DFT results

crystal  system  functional  Hirshfeld spin population on the hexafluoroacetylacetonato ligand
gaseous BMe2(hfac)⁻  doublet, anion of: (hexafluoroacetylacetonato)dimethylborane  ωB97X-D3(BJ)  0.97